According to DFT (PBEsol), a single W atom adsorbed on Ir(111) at a biaxial strain of −3% (remark: the same calculation in r2SCAN+rVV10 missed its lab check on metal adatoms) has an adsorption energy referenced to the isolated gas-phase atom (negative if bound) of -6.873 eV. At the RPBE level, a single Co adatom on Co(0001) with 25% of the surface-layer atoms replaced by Mg (remark: the same calculation in r2SCAN+rVV10 missed its lab check on metal adatoms; the added element's arrangement is assumed) shows an adsorption energy referenced to the isolated gas-phase atom (negative if bound) of -3.787 eV. At the DFT (PBEsol) level, a single Al adatom on Ag(111) (remark: the same calculation in r2SCAN+rVV10 missed its lab check on metal adatoms) shows an adsorption energy referenced to the isolated gas-phase atom (negative if bound) of -2.897 eV. According to r²SCAN+rVV10, one Ru adatom on strained Cu(111) (εxx = εyy = +1.5%) (remark: this method missed its lab check on metal adatoms) has an adsorption energy referenced to the isolated gas-phase atom (negative if bound) of -3.469 eV.